Simulation summary

Formula  Theory  Zr-O distance to the leaving ligand in the reactant [Å]  Total Wiberg-Mayer bond order to the leaving ligand  Relaxed force constant of the bond that breaks [N/m]  Bader charge on the leaving ligand in the reactant [e]  Electronic dissociation energy to unrelaxed fragments [kJ/mol]
gas-phase reaction Zr(NMe2)3(OMe) → Zr(NMe2)3 + OMe  PBE0-D3(BJ)  1.944  0.92  343  -0.68  499
the gas-phase reaction Zr(SiH3)(OMe)3 → Zr(SiH3)(OMe)2 + OMe  PBE0-D3(BJ)  1.909  1.03  394  -0.64  515
the gas-phase reaction ZrF4(OMe2) → ZrF4 + Me2O  PBE0-D3(BJ)  2.370  0.24  72  0.06  106